Simulation summary

When the (001) surface of La16CoO16Se3S8 (Cm) is calculated with r2SCAN, the surface energy γ is 0.76 J/m².
We ran RPBE on the (211) surface of Ni2B (dinickel boride) (I4/mcm, No. 140) and found that its adsorption energy of atomic hydrogen at the GGA-RPBE level is -0.42 eV.
When HfLi2I6 (R-3, No. 148) is calculated with r²SCAN+D4, the G is 8 GPa and the Young's modulus (Y) is 20 GPa.
When CrF3 (chromic fluoride) (R-3c, No. 167) is calculated with r²SCAN+U, the density is 3.90 g/cm³ and the E_hull (compound itself excluded from the hull) is -209 meV atom⁻¹. As measured, CrF3 (R-3c) has a density of 3.8 g/cm³ (rhombohedral).
When Os4Na3O12 (Im-3, No. 204) is calculated with r²SCAN+rVV10, with faces that a learned potential relaxed and DFT didn't, the 5 nm particle formation energy from slabs optimized with a machine learning potential rather than DFT is -1.260 eV atom⁻¹.
We ran r2SCAN on perovskite sodium metaantimonate (Pnma, No. 62) and found that its self-trapped hole level depth is 1.45 eV, its self-trapping energy of the hole polaron is 0.49 eV and its O-centered hole polaron level depth is 1.45 eV.
When NbFeSb (F-43m) is calculated with r²SCANh, the total magnetic moment per atom is 0.00 μB per atom.
We ran r2SCAN on Mg2Ag6In (I4/mmm) and found that its G is 19 GPa and its Young's modulus (Y) is 54 GPa.
When BaAl2Si2 (I4/mmm) is calculated with r2SCAN, the density is 3.57 g/cm³, the E_hull (compound itself excluded from the hull) is 10 meV atom⁻¹, the cohesive energy E_c is 4.07 eV atom⁻¹ and the total density of states (TDOS) at E_F is 0.19 per eV per atom.
When double perovskite WMgLaNaO6 (C2/m, No. 12) is calculated with a fit to the RPA's screening (on r²SCAN's bands), the screening wavenumber is 1.40 Å⁻¹.
We ran r2SCAN on Al4Fe9La6As (I4/mcm, No. 140) (remark: the magnetic order is undecided) and found that its total magnetic moment per atom is 0.00 μB per atom.
We ran HSE06 on a V_O× center in LiNbO3-type zinc tin trioxide (O-rich limit) and found that its energy of formation is 4.14 eV.